{"formula": "amorphous InGaZnO4 (cooled at 3 K/ps)", "case": "Zn atom (bonded to 4 O; 2.74 Å from the defect) at an O vacancy (charge +2; the missing O was bonded to 1 In, 1 Ga and 1 Zn; nearest metals Ga at 2.2 Å, In at 2.3 Å, Zn at 2.3 Å, Zn at 2.7 Å and Zn at 3.2 Å)", "xc": "HSE06 on r²SCAN geometries", "remark": "such values missed their lab check; a learned potential made the glass", "C_Q (e²qQ/h) of ⁶⁷Zn [MHz]": 25.7}